Task: estimate the RPBE result for adsorbed NO on the NH-terminated TiN(111) surface, with NH groups occupying all of the next N positions (adsorbed as the whole molecule, 1.08 per square nanometre) (remark: an idealized termination; a bond of the surface opens).
Answer: closest bonding distance of adsorbate N to surface Ti 1.93 angstrom